Computed values

When C2Nb2Zr (C2/c, monoclinic) is calculated with PBEsol, the density is 7.38 g/cm³, the energy above competing phases is 61 meV/atom and the states at Fermi level is 0.48 per eV per atom. We ran r2SCAN on GeS4Te4V4 (F-43m, cubic) and found that its density is 4.86 g/cm³, its energy above competing phases is 68 meV/atom and its cohesive energy is 4.11 eV/atom. When Be3Fe (Pm-3m, cubic) is calculated with OFR2, the density is 4.11 g/cm³ and the states at Fermi level is 0.25 per eV per atom. We ran r2SCAN on CaFe5As3 (P21/m) and found that its density is 6.62 g/cm³, its energy above competing phases is 41 meV/atom, its cohesive energy is 4.10 eV/atom and its states at Fermi level is 0.40 per eV per atom. We ran r2SCAN on Ga5Ta2 (P4/mbm, tetragonal) and found that its density is 9.96 g/cm³, its energy above competing phases is 8 meV/atom, its cohesive energy is 4.50 eV/atom and its states at Fermi level is 0.33 per eV per atom. When gamma-copper(I) iodide (F-43m, cubic) is calculated with r2SCAN, the density is 5.79 g/cm³, the energy above competing phases is 22 meV/atom and the cohesive energy is 2.77 eV/atom. In experiments on it, the density is 5.63 g/cm³ (marshite) and the cohesive energy is 2.66 eV per atom (heats of formation). We ran r2SCAN on Co2Fe5 (R-3m, rhombohedral) and found that its density is 8.19 g/cm³, its energy above competing phases is -2 meV/atom, its cohesive energy is 4.83 eV/atom and its states at Fermi level is 0.29 per eV per atom. We ran r2SCAN+rVV10 on TaNi2Te3 (P21/m) and found that its density is 8.28 g/cm³, its energy above competing phases is 2 meV/atom, its cohesive energy is 4.66 eV/atom and its states at Fermi level is 0.38 per eV per atom. We ran r2SCAN on Cu3GdO7Sr2 (Pmmm, orthorhombic) and found that its density is 6.48 g/cm³, its energy above competing phases is 21 meV/atom, its cohesive energy is 5.07 eV/atom and its states at Fermi level is 0.18 per eV per atom. When LaNa3O3 (Pm-3m, cubic) is calculated with r2SCAN, the density is 3.70 g/cm³, the energy above competing phases is 28 meV/atom and the cohesive energy is 4.45 eV/atom. We ran r2SCAN on ScTe (Fm-3m) and found that its density is 5.62 g/cm³, its cohesive energy is 4.40 eV/atom and its states at Fermi level is 0.748 per eV per atom. As measured, ScTe (hexagonal, P63/mmc) has a density of 5.65 g/cm³ (298 K). When AlCuOSe (P4/nmm, tetragonal) is calculated with r2SCAN, the density is 5.68 g/cm³, the energy above competing phases is 447 meV/atom, the cohesive energy is 4.44 eV/atom and the states at Fermi level is 0.22 per eV per atom. We ran r2SCAN+U on pseudobrookite magnesium dititanate and found that its density is 3.64 g/cm³. Experimentally, it has a density of 3.58 g/cm³. We ran r2SCAN on CaNb3O8 (Cm, monoclinic) and found that its density is 4.30 g/cm³, its energy above competing phases is 97 meV/atom, its cohesive energy is 6.62 eV/atom and its states at Fermi level is 0.09 per eV per atom. We ran r2SCAN on B4O14Sr5Te (P4/mnc, tetragonal) and found that its density is 4.57 g/cm³, its energy above competing phases is -3 meV/atom and its cohesive energy is 5.93 eV/atom. We ran r2SCAN+rVV10 on Ba2GeSe2Te2 (P21/m, monoclinic) and found that its density is 5.34 g/cm³, its energy above competing phases is -10 meV/atom and its cohesive energy is 4.16 eV/atom. We ran r2SCAN on AsCaNaO4 (Cmcm, orthorhombic) and found that its density is 3.50 g/cm³, its energy above competing phases is 23 meV/atom and its cohesive energy is 4.76 eV/atom. We ran r2SCAN+U on Co2F2O3Te (Pnma, orthorhombic) and found that its density is 5.47 g/cm³ and its energy above competing phases is -21 meV/atom. When NiCuAl (P-3m1) is calculated with r2SCAN, the density is 7.01 g/cm³, the energy above competing phases is 67 meV/atom and the states at Fermi level is 0.39 per eV per atom. When CeNaSe2 (R-3m, rhombohedral) is calculated with r2SCAN+rVV10, the density is 4.86 g/cm³, the energy above competing phases is -64 meV/atom and the cohesive energy is 4.67 eV/atom. We ran r2SCAN on CoPTe (Pbca, orthorhombic) and found that its density is 7.15 g/cm³, its energy above competing phases is 56 meV/atom and its cohesive energy is 3.74 eV/atom. We ran r2SCAN+U+rVV10 on Br5CoCs3 (Pnma, orthorhombic) and found that its density is 4.14 g/cm³ and its energy above competing phases is 0 meV/atom. When Os4TaTi5 (R-3m, rhombohedral) is calculated with r2SCAN, the density is 13.03 g/cm³, the energy above competing phases is 68 meV/atom, the cohesive energy is 6.97 eV/atom and the states at Fermi level is 0.57 per eV per atom. We ran r2SCAN+rVV10 on AgBi2F12 (P-1) and found that its density is 5.86 g/cm³, its energy above competing phases is -11 meV/atom and its cohesive energy is 3.10 eV/atom. We ran r2SCAN+rVV10 on Sb2Se2Te (C2/m, monoclinic) and found that its density is 5.91 g/cm³, its energy above competing phases is 14 meV/atom and its cohesive energy is 2.93 eV/atom. When Tc3Pd (P63/mmc) is calculated with r2SCAN, the density is 11.63 g/cm³, the energy above competing phases is -48 meV/atom, the cohesive energy is 5.80 eV/atom and the states at Fermi level is 0.39 per eV per atom. We ran r2SCAN on HfPt2Si (Pnma, orthorhombic) and found that its density is 15.53 g/cm³, its energy above competing phases is 28 meV/atom, its cohesive energy is 6.69 eV/atom and its states at Fermi level is 0.28 per eV per atom. We ran r2SCAN on La12Ni6Te (Im-3, cubic) and found that its density is 6.56 g/cm³, its energy above competing phases is 25 meV/atom, its cohesive energy is 4.43 eV/atom and its states at Fermi level is 1.25 per eV per atom. When L12 MnPd3 (Pm-3m) is calculated with r2SCAN, the density is 10.46 g/cm³, the energy above competing phases is -1 meV/atom, the cohesive energy is 4.24 eV/atom and the states at Fermi level is 0.79 per eV per atom. We ran r2SCAN on N2SU2 (P-3m1, trigonal) and found that its density is 10.49 g/cm³, its energy above competing phases is -121 meV/atom, its cohesive energy is 6.58 eV/atom and its states at Fermi level is 0.81 per eV per atom. When GaTi5Zn2 (I4/mmm, tetragonal) is calculated with r2SCAN, the density is 5.76 g/cm³, the energy above competing phases is 12 meV/atom, the cohesive energy is 3.94 eV/atom and the states at Fermi level is 0.64 per eV per atom. When Al8Cr4Nd (I4/mmm, tetragonal) is calculated with r2SCAN, the density is 4.38 g/cm³, the energy above competing phases is 4 meV/atom and the states at Fermi level is 0.27 per eV per atom.